{"formula": "bimolecular surface reaction of RhCl(PF3)2 and BH2 adsorbates to Rh(PF3)2 and BH2Cl adsorbates on the (111) face of rhodium", "xc": "RPBE//rev-vdW-DF2", "remark": "further bonds break past the saddle", "activation barrier from the separately adsorbed reactants [eV]": 0.37}
{"formula": "*CH3C(CH2)(CH3)NH2 + *O → *CH3C(CH)(CH3)NH2 + *OH on Mo(110)", "xc": "r²SCAN+rVV10//rev-vdW-DF2", "remark": "the same calculation in rev-vdW-DF2 missed its lab check", "activation barrier from the separately adsorbed reactants [eV]": 1.39}
{"formula": "the reaction Mo(N(CH3)2)2(NH)* + H* → Mo(N(CH3)2)(NH)* + HN(CH3)2* on Mo/N-terminated β-Mo2N(001)", "xc": "RPBE//rev-vdW-DF2", "remark": "the saddle is only one stage's, and another may be higher; DFT didn't follow the whole path", "activation barrier from the separately adsorbed reactants [eV]": 1.48}
{"formula": "the reaction acac* + CH3OH* → Hacac* + CH3O* on Ru(0001)", "case": "Hacac: acetylacetone (enol), acac: acetylacetonate", "xc": "optB88-vdW//rev-vdW-DF2", "remark": "the same calculation in rev-vdW-DF2 missed its lab check", "activation barrier from the separately adsorbed reactants [eV]": 0.13}
{"formula": "*WOF4 + *B → *WOF3 + *BF on W(110)", "xc": "optB88-vdW//rev-vdW-DF2", "remark": "the same calculation in rev-vdW-DF2 missed its lab check", "activation barrier from the separately adsorbed reactants [eV]": 0.76}
{"formula": "TaCl(ads) + H(ads) → Ta(ads) + HCl(ads) on Al-terminated Al3Ta(110)", "xc": "rev-vdW-DF2", "remark": "this method missed its lab check; a lower minimum lies just before the saddle; the top lies below the separated reactants or products", "activation barrier from the separately adsorbed reactants [eV]": 2.03}
{"formula": "the reaction Cu(CH3CH(CH2)CH3)* + H* → Cu* + CH3CH(CH3)CH3* on Al-terminated θ-CuAl2(001)", "xc": "rev-vdW-DF2", "remark": "this method missed its lab check; a lower minimum lies just before the saddle", "activation barrier from the separately adsorbed reactants [eV]": 0.69}
{"formula": "NbI5* + SiH3* → NbI4* + SiH3I* on NbSi2(10-12) (Si termination)", "xc": "r²SCAN+rVV10//rev-vdW-DF2", "remark": "the same calculation in rev-vdW-DF2 missed its lab check; only an estimate, as no saddle converged", "activation barrier from the separately adsorbed reactants [eV]": 0.84}